* tetragonal UMn4P2 (space group P42/mnm, #136): PBEsol (remark: without LO-TO splitting) top zone-centre optical mode 441 cm^-1